Compound	Symmetry	Case	Method	Remark	Result
HfTa3C2As2	P3m1	(11-20) surface, 8.3 Å film	hybrid DFT (HSE06)	-	work function φ 4.13 eV
intermetallic HfTaCr	Imma	-	PBEsol+DMFT	-	largest local d moment surviving at long times in the paramagnet 0.399 μB; largest instantaneous d-shell magnetic moment 2.067 μB; quasiparticle mass enhancement 1.221
Hf₃TiCr₂Si₄ (hafnium titanium chromium silicide)	Amm2	-	DFT (r2SCAN)	-	formation energy per atom -0.60 eV/atom
intermetallic YPt₂Cu₂(100) surface	I4/mmm	film thickness 3.7 Å	DFT (r2SCAN)	doubtful	electronic DOS in a window of about ±0.2 eV centered on the Fermi energy 0.526 states/eV per atom